DFT results

## SnPt2STe3Se2 (space group Cm)
r2SCAN+D3(BJ) results
average bond length from Se to its 3 closest atoms: 2.610 angstrom
average bond length from Te to its 3 closest atoms: 2.767 angstrom

## Y6S3Te5Se (space group Cm, no. 8)
r2SCAN+D3(BJ) results
average bond length from Se to its 3 closest atoms: 3.071 angstrom
average bond length from Te to its 3 closest atoms: 3.031 angstrom

## ordered InCuHfSe2.5S0.5 (space group Pm, no. 6)
r2SCAN results
average bond length from Se to its 3 closest atoms: 2.602 angstrom
average bond length from S to its 3 closest atoms: 2.454 angstrom

## PtHf2S2Te2Se2 (space group Cm, no. 8)
r2SCAN+D3(BJ) results
average bond length from Se to its 3 closest atoms: 2.591 angstrom
average bond length from Te to its 3 closest atoms: 2.852 angstrom

## Ag2SeS3Ta2O14 (space group Pm, no. 6)
HSE06+D3 results
average bond length from Se to its 3 closest atoms: 1.704 angstrom
average bond length from S to its 3 closest atoms: 1.534 angstrom

## Sb4O2S2TeSe (space group Cm, no. 8)
r2SCAN+D3(BJ) results
average bond length from Se to its 3 closest atoms: 2.771 angstrom
average bond length from Te to its 3 closest atoms: 2.938 angstrom

## Al3In3Se2Te4 (space group Cm, no. 8)
HSE06+D3 results
average bond length from Se to its 3 closest atoms: 2.564 angstrom

## ordered AlGaSe0.25S0.25Te2.5 (space group P1, no. 1)
PBEsol results
average bond length from Se to its 3 closest atoms: 2.495 angstrom

## In2Zn5Te6Se2 (space group Cm, no. 8)
HSE06 results
average bond length from Se to its 3 closest atoms: 2.538 angstrom
average bond length from Te to its 3 closest atoms: 2.685 angstrom

## NbSe3 (space group P21/m)
r2SCAN+D3(BJ) results
average bond length from Se to its 3 closest atoms: 2.637 angstrom

## ZnIn2SeS3 (space group Cm)
PBEsol results
average bond length from Se to its 3 closest atoms: 2.546 angstrom
average bond length from S to its 3 closest atoms: 2.432 angstrom

## ordered Ga2Se1.5S0.5Te (space group Cm, no. 8)
r2SCAN results
average bond length from Se to its 3 closest atoms: 2.456 angstrom
average bond length from S to its 3 closest atoms: 2.337 angstrom

## Hf6P3SeS5 (space group Cm, no. 8)
r2SCAN+D3(BJ) results
average bond length from Se to its 3 closest atoms: 2.651 angstrom
average bond length from S to its 3 closest atoms: 2.532 angstrom

## Cs2Rh2Se3S (space group Cm)
HSE06 results
average bond length from Se to its 3 closest atoms: 2.522 angstrom
average bond length from S to its 3 closest atoms: 2.456 angstrom

## Nb2PdTe5Se (space group Cm, no. 8)
r2SCAN+rVV10 results
average bond length from Se to its 3 closest atoms: 2.678 angstrom
average bond length from Te to its 3 closest atoms: 2.779 angstrom

## MnTi2Se6 (space group C2/m, no. 12)
r2SCAN+rVV10 results
average bond length from Se to its 3 closest atoms: 2.529 angstrom